crystal  system  method  remark  specific surface energy (mean of both faces, relative to the crystal and free NH3 at 0 K) [J/m2]  ΔE vs. bulk m-phase (P21/c) and free NH3 at 0 K [meV per cation]  [E(slab + n NH3) − E(bare slab) − n E(NH3)]/n [eV]
freestanding (-111)-oriented monoclinic HfO2 (P21/c) thin film with a thickness of 5 cation layers  44 Å² surface cell, 1 NH3 added to each of the top and bottom faces  LDA on r2SCAN+rVV10 geometries  not checked against measurements  0.83  225.8  -1.539